DD-PBE0 on HSE06 geometries predicts that S on the N site neighboring Ti on the Al site in wurtzite aluminum nitride (charge 0, spin 1, about C3v symmetry, nucleus: Al with 4 N at 1.89 to 1.93 Å, 4.35 Å from the atom with the most spin) (remark: the isotropic part lacks core polarization) has an isotropic hyperfine parameter a for ²⁷Al of -2.23 MHz and a ²⁷Al dipolar hyperfine coupling b (A$_∥$ = a$_{iso}$ + 2b) of -0.04 MHz.